Calculated properties

r2SCAN gives an O vacancy with added 2 F near the interface of HfO2 on GaN(0001) (0.8 Å into the amorphous HfO2 from interface 1, the Ga face, (0001), of GaN against HfO2) (remark: one site in one model; includes a wider rearrangement of the stack; not checked against measurements) a binding energy (positive if bound) relative to 2 separate atoms of interstitial F 4.2 Å into the amorphous HfO2 (Fermi level at the CBM of GaN) of 1.22 eV.